A neutral Ti-on-Si antisite defect (next to 4 Si, 2 Ta and 2 Ti) in ordered Zr$_{0.5}$Ti$_{0.5}$TaSi$_{4}$ [#38] (36-site supercell) was studied in r2SCAN+SOC, where its N(E) within ~0.4 eV of E$_{F}$ equals 0.400 states/eV per atom.
A (1 0 0)-oriented surface of AlBN$_{2}$ [#115] (7.0 Å slab) was studied in DFT-PBEsol, where its calculated smallest direct gap equals 2.307 eV.